Q: What does r2SCAN+rVV10 give for vanadium diboride (VB2) (space group P63/mmc)?
A: The density of states within about 0.4 eV of the Fermi level is 0.206 states/eV per atom, the shear modulus (Hill average) is 245.5 GPa, the Young's modulus (Hill average) is 568.8 GPa, the elastic constant C11 is 585.6 GPa, the elastic constant C12 is 105.5 GPa and the elastic constant C13 is 122.5 GPa.
Experimentally, VB2 (P6/mmm) has a Young's modulus of 510 GPa.

Task: estimate the GFN1-xTB (tight binding) result for MoNbS8W2 (space group Pmm2) (+2% isotropic strain within the (010) plane).
Answer: density of states within about 0.4 eV of the Fermi level 0.312 states/eV per atom, energy relative to the unstrained cell 8.345 meV/atom and mean in-plane stress, positive in tension 3.587 GPa

Q: What does DFT (PBEsol) give for CoFe6Mn (space group I4/mmm)?
A: The density of states within about 0.4 eV of the Fermi level is 1.013 states/eV per atom, the spin polarisation near the Fermi level is 28.11 % and the largest spin moment on one atom is 2.254 μB.

Task: estimate the MS2 result for Ba3Mg2Ta3Sb10 (space group Amm2) (on the lattice of Ba3Mg2Zr3Sb10).
Answer: density of states within about 0.4 eV of the Fermi level 0.678 states/eV per atom

Task: estimate the DFT (r2SCAN) result for C2GeTa (space group P3m1) (ordering with P3m1 symmetry, 25% of pairs unlike).
Answer: density of states within about 0.4 eV of the Fermi level 0.199 states/eV per atom and energy relative to the P63mc order -96.68 meV/atom

Q: What does DFT (r2SCAN) give for manganese diboride (MnB2) (space group P6/mmm) (+2.25% isotropic strain within the (0001) plane)?
A: The density of states within about 0.4 eV of the Fermi level is 0.130 states/eV per atom and the largest spin moment on one atom is 2.891 μB.
In experiments on unstrained MnB2 (P6/mmm), the ordered moment is 2.6 μB (for Mn, 77 K).

Q: What does DFT (PBEsol) give for a 2D sheet of nickel oxide (NiO)?
A: The density of states within about 0.4 eV of the Fermi level is 0.947 states/eV per atom, the spin polarisation near the Fermi level is -47.22 % and the largest spin moment on one atom is 0.858 μB.

Q: What does BLYP give for Fe4MgNiO8 (space group R3m) (-1.6% isotropic strain within the (0001) plane) (remark: not the ground state)?
A: The density of states within about 0.4 eV of the Fermi level is 0.928 states/eV per atom, the spin polarisation near the Fermi level is -3.15 % and the largest spin moment on one atom is 3.752 μB.